DFT results

Calculations on indium substituting for zinc paired with the oxygen vacancy in ZnO (total magnetic moment 0 μB for q = +3 and 1 μB for q = +2, metastable configuration at q = +3) with r2SCAN (remark: one charge is never the lowest (negative U); the pair isn't bound at some charges; one charge would lose its carrier to a band; from an extrapolated curve; such barriers missed their lab check, and real ones can be far lower) yield a classical capture barrier from the configuration-coordinate curves (electron capture at charge +3) of 0.09 eV.

Calculations on a Ge vacancy near the interface of pseudomorphic Si0.5Ge0.5 on Si(001) (z = 7.7 Å into Si0.5Ge0.5, with z = 0 at interface 1, site surrounded by 3 Ge and 1 Si nearest neighbours) with TASK (remark: one site in one model; a nearby site is lower; a lower state of another sort isn't counted; the same calculation in HSE06 missed its lab check) yield an effective correlation energy U (charge 0) of 0.64 eV.

With PBEsol, we obtain for Be-substituted rocksalt MgO (12 Be_Mg per 16-f.u. cell) (minimum-energy configuration among those sampled, fully optimized, C2/m symmetry, a ≤ b ≤ c in pseudocubic notation) (remark: not checked against measurements; the rock-salt cell is probably only metastable; the structure is a saddle, not a minimum) a lattice constant a of 3.733 Å, a lattice constant b of 3.733 Å, a lattice constant c of 4.115 Å, a volume per formula unit of 14.34 Å³ and a largest deviation of a cell angle from 90° of 0.5 degrees.

With PBEsol + non-self-consistent spin-orbit coupling on rescaled r2SCAN geometries, we obtain for a freestanding 1.28-nm-thick (001)-oriented thin film of RhSi (Pnma) (16 atomic planes, Si termination top and bottom, bulk-truncated d_12(Si–Rh) = 0.93 Å, 300 K, I ∥ [010]) (remark: not checked against measurements) a ballistic conductance per width (Fermi level shifted by -0.2 eV) of 6.49 G₀/nm, a ballistic conductance per width (Fermi level shifted by -0.1 eV) of 6.80 G₀/nm, a ballistic conductance per width (Fermi level shifted by +0.1 eV) of 9.76 G₀/nm and a ballistic conductance per width (Fermi level shifted by +0.2 eV) of 11.1 G₀/nm.